At the GGA-PBEsol level, TiCrAl4Ga2 (space group P4/mmm) shows a density of states within about 0.4 eV of the Fermi level of 0.443 states/eV per atom, a spin polarisation near the Fermi level of 9.50 % and a largest spin moment on one atom of 1.540 μB.

According to OFR2, Fe6GaGe (space group P-6m2) has a density of states within about 0.4 eV of the Fermi level of 0.628 states/eV per atom, a spin polarisation near the Fermi level of -13.31 % and a largest spin moment on one atom of 2.232 μB.

According to HSE, V3W2Al (space group P4/mmm) has a density of states within about 0.4 eV of the Fermi level of 0.530 states/eV per atom.

At the MACE-MPA-0 (machine-learned potential) level, PrCu2Sn2 (space group P4/nmm) shows a volume of 21.5 Å³ per atom.

According to r²SCAN, Ge at the N position (Ge_N) in β-strontium cyanamide (1 out of 16) has a net spin moment of the cell of 1 μB and a largest spin moment on one atom of 0.105 μB.

At the r²SCAN level, Mn at the Co position (Mn_Co) in MoCoGa (space group F-43m) (1 out of 8) shows a lattice constant a of 5.595 Å, a mean distance from the doped site to its 8 nearest neighbours of 2.425 Å and a change in volume per atom of 0.737 %.

At the r²SCAN level, ScVAu4 (space group P4/mmm) shows a lattice constant a of 3.481 Å and a lattice constant c of 8.653 Å.

At the GGA-PBEsol level, Sc2As (space group P4/nmm) shows a volume of 19.3 Å³ per atom.

According to GGA-PBEsol, AlAsO4 (space group Cmmm) (remark: without LO-TO splitting) has a highest zone-center phonon of 822 cm⁻¹.

According to OFR2, Pd3Au7 (space group C2/m) has a formation energy of -0.09 eV per atom.

At the HSEsol level, Co2Pd2Ni(110) surface (space group I4mm) (thickness t = 3.7 Å) shows a density of states within about 0.2 eV of the Fermi level of 0.257 states/eV per atom, a spin polarisation near the Fermi level of -20.11 % and a largest spin moment on one atom of 2.284 μB.

At the GGA-PBEsol level, AgBGeO4 (space group I-4) shows a formation energy of -1.60 eV per atom.

According to r²SCAN, Al at the Ga position (Al_Ga) in TiIr2Ga (space group P4/mmm) (1 out of 8) has a substitution energy of -0.91 eV.

According to HSE, Sr2PdAl(11-20) surface (space group R3m) (thickness t = 4.4 Å) has a work function of 2.80 eV.

According to r²SCAN, MgAcReO6(11-20) surface (space group P312) (thickness t = 10.5 Å) has an ionization energy of 6.50 eV.

According to r²SCAN-L, In at the Nb position (In_Nb) in rhombohedral perovskite potassium niobate (1 out of 7) (remark: doubtful) has a net spin moment of the cell of 2 μB.